Simulation summary

We ran DFT (r2SCAN) on RbNpO3 in Pm-3m and found that its net spin moment is 0.0 μ_B/atom.
We ran DFT-PBE on C15 ScAl2 and found that its net spin moment is 0.0 μ_B/atom.
When monoclinic La2NiScO6 in P21/c is calculated with DFT (r2SCAN) (remark: the magnetic order is undecided), the net spin moment is 0.0 μ_B/atom.
We ran DFT (r2SCAN) on tetragonal Ta3WC3 in P4/nmm and found that its net spin moment is 0.0 μ_B/atom.
We ran DFT (r2SCAN) on tetragonal BaMn2N2 in I-4m2 and found that its net spin moment is 0.0 μ_B/atom.
When orthorhombic KPd2F5 in Imma is calculated with DFT (r2SCAN), the net spin moment is 0.0 μ_B/atom.
When rhombohedral BaSrTiGeO6 in R3m is calculated with DFT (r2SCAN), the net spin moment is 0.0 μ_B/atom.
When HfZrAsTe2 in R3m is calculated with r2SCAN+rVV10, the net spin moment is 0.0 μ_B/atom.
We ran r2SCAN+U on CsRbVO3 in Amm2 (remark: the magnetic order is undecided) and found that its net spin moment is 0.2 μ_B/atom.
When hexagonal NaTaSe2 in P-6m2 is calculated with DFT (r2SCAN), the net spin moment is 0.0 μ_B/atom.
We ran DFT (r2SCAN) on rhombohedral ScNbMoO7 in R3 and found that its net spin moment is 0.0 μ_B/atom.
When GdH3 in Fm-3m is calculated with DFT (r2SCAN), the net spin moment is 1.8 μ_B/atom.
When monoclinic CsTaCl6 in C2/c is calculated with DFT (r2SCAN), the net spin moment is 0.0 μ_B/atom.
We ran DFT (r2SCAN) on hexagonal Ti2TaC2 in P63/mmc and found that its net spin moment is 0.1 μ_B/atom.
We ran r2SCAN+rVV10 on tetragonal Sr2CuAlO4 in P4/mmm and found that its net spin moment is 0.0 μ_B/atom.
When orthorhombic Pb2MnWO6 in Pnma is calculated with r2SCAN+U, the net spin moment is 0.0 μ_B/atom.